First-principles data

Formula & System & Method & Remark & Result \\
\hline
(110) face of silicon in which every outermost atom carries one hydrogen atom & reaction Si-H* + SiCl4 → Si-Cl* + SiHCl3, 1.25 nm² slab cell, gas phase at 10 Pa & transition-state theory on r²SCAN+rVV10 & this method missed its lab check on sticking probabilities & lg(r$_{net}$ / s⁻¹) per site, competing pathways excluded, T = 150 °C -20.3; lg(r$_{net}$ / s⁻¹) per site, competing pathways excluded, T = 250 °C -16.4; lg(r$_{net}$ / s⁻¹) per site, competing pathways excluded, T = 350 °C -13.7; lg(r$_{net}$ / s⁻¹) per site, competing pathways excluded, T = 450 °C -11.7 \\
dimerized Ge(100)-(2×1) surface saturated with one H atom per dimer atom & SnCl4 adsorbed, 1.28 nm² slab cell, gas phase at 10 Pa & transition-state theory on HSE06-D3(BJ)//r²SCAN+rVV10 & not checked against measurements & log10 θ$_{eq}$ of the intact molecule at 250 °C, neglecting reactions -6.8 \\
β-silicon carbide & iron interstitial defect ($\mathrm{Fe_{i}}$) & r²SCAN & - & distance between Fe and its nearest neighbor Si in the +2 charge state 2.08 Å; distance between Fe and its nearest neighbor Si in the +1 charge state 2.07 Å; distance between Fe and its nearest neighbor C in the 0 charge state 1.85 Å \\
dissociation of adsorbed CHNH into adsorbed CNH and H on Co(0001) & - & r²SCAN+rVV10//rev-vdW-DF2 & the same calculation in rev-vdW-DF2 missed its lab check & transition-state energy relative to the adsorbed reactant 1.09 eV \\
fcc copper & diffusion of copper-site germanium via copper vacancies, path: the lowest for long-range travel & GGA-PBEsol & a rival form or path lies close; this method missed its lab check & ΔP$_{min}$, lowest principal value of the transition-state elastic dipole tensor less the orientational average of the ground-state one (P > 0 for expansion) -0.6 eV; middle principal value of the elastic dipole difference between the transition state and the orientational average of the ground state, positive for expansion 0.4 eV; max. principal value of the migration dipole tensor, transition state minus orientational average of the ground state (> 0 for expansion) 5.7 eV \\
polar orthorhombic (Pca21) ZrO$_2$ with Ba on 3.12% of the cation sites and compensating vacancies on 1.56% of the O sites & (111) thin film under +2% epitaxial strain, equal biaxial, one Zr$_{31}$BaO$_{63}$ SQS supercell, single-domain, Cartesian 1 along the longest lattice vector of the polar cell, 3 along +P with fluorite as the zero of polarization & r²SCAN+rVV10 & not checked against measurements & piezoelectric constant e$_{33}$ -1.51 C/m2; piezoelectric constant e$_{31}$ -2.41 C/m2; piezoelectric constant e$_{32}$ -2.20 C/m2; piezoelectric constant e$_{15}$ -0.44 C/m2; piezoelectric constant e$_{24}$ 0.62 C/m2 \\
hydroxyl-covered wurtzite-type ZnO(0001) bearing 5.6 bridge-bonded OH groups per square nanometer & surface Zn atom (bonded to 4 O, and to Cl of the adsorbate; 1.0 Å below the adsorbate-free surface's top heavy atom) beside the adsorbed product of the step O-H* + MoO2Cl2 → O-MoO2Cl* + HCl, surface concentration Γ = 0.92 nm⁻² & HSE06 ΔSCF on r²SCAN+rVV10 geometries & its lab check passed, but had no case like this; the slab has an unscreened polarization field; the slab's own field lowers the top's lines by roughly 0.2 eV against the substrate's; its calibration, in a metal, may not carry over; the product may have lower forms & Zn 2p3/2 binding energy (referenced to the vacuum level of the adsorbate-free surface, calibrated to one measured line) 1024.50 eV \\
amorphous In-Ga-Zn-O (In:Ga:Zn = 1:3:6) & Ga atom (bonded to 4 O; 3.33 Å from the defect) at interstitial H (charge -1; as H on metal; nearest metals Zn at 1.6 Å, Zn at 1.6 Å, In at 2.7 Å, Zn at 3.1 Å and Zn at 3.2 Å) & r²SCAN & such values missed their lab check; a learned potential made the glass; usually not the lowest form at this charge; includes a lasting rearrangement of the glass & ⁷¹Ga quadrupole coupling constant (C_Q) -22.1 MHz; asymmetry parameter of the nuclear quadrupole interaction 0.88 \\
amorphous InGaZnO$_4$ & O atom (bonded to 4 In; 3.18 Å from the defect) at an O vacancy holding one H (charge -1; as H on metal; the missing O was bonded to 1 In and 2 Zn; nearest metals Zn at 1.9 Å, In at 2.2 Å, Zn at 2.4 Å, Ga at 3.0 Å and Zn at 3.5 Å) & HSE06 on r²SCAN geometries & such values missed their lab check; a learned potential made the glass; metals trap two of the electrons, and in HSE06 such forms are almost never as stable as charge +1 & electric quadrupole coupling constant C_Q of the O-17 nucleus 4.09 MHz \\
gas-phase reaction Mo(NMe2)6 + H2O → Mo(NMe2)5(OH) + HNMe2 & - & ωB97M-V//PBE0-D3(BJ) & not checked against measurements & enthalpy change of the reaction at 298 K -21.4 kJ mol⁻¹; Gibbs free energy of reaction at 298 K and 1 bar -40 kJ mol⁻¹; Gibbs free energy of reaction at 500 K and 1 bar -52 kJ mol⁻¹; Gibbs free energy of reaction at 700 K and 1 bar -63 kJ mol⁻¹ \\
clean molybdenum (110) surface & reaction Mo(PhEt)2 → Mo(PhEt)* + PhEt* (Mo(PhEt)2 = bis(ethylbenzene)molybdenum) at a full inhibitor layer of butanethiol (bound by BuSH → C4H9S* + ½ H2; 5.9 per nm²), 1.54 nm² slab cell, gas phase at 10 Pa & transition-state theory on r²SCAN+rVV10 & not checked against measurements; a structure isn't fully relaxed; a surface atom is drawn up, over an unknown barrier; from a constrained structure, not a true saddle; the final products' energy is unknown; the top may be a constrained point on the way into the layer; with estimated vibrations & lg(r$_{net}$ / s⁻¹) per site, competing pathways excluded, T = 150 °C -109.0; lg(r$_{net}$ / s⁻¹) per site, competing pathways excluded, T = 250 °C -88.6; lg(r$_{net}$ / s⁻¹) per site, competing pathways excluded, T = 350 °C -74.7 \\
gas-phase reaction NbO(NMe2)3 → NbO(NMe2)2 + NMe2 & - & ωB97M-V//PBE0-D3(BJ) & not checked against measurements & bond dissociation enthalpy (BDE) at 298 K 344.6 kJ mol⁻¹; Gibbs free energy of reaction at 298 K and 1 bar 287 kJ mol⁻¹; Gibbs free energy of reaction at 500 K and 1 bar 247 kJ mol⁻¹; Gibbs free energy of reaction at 700 K and 1 bar 208 kJ mol⁻¹ \\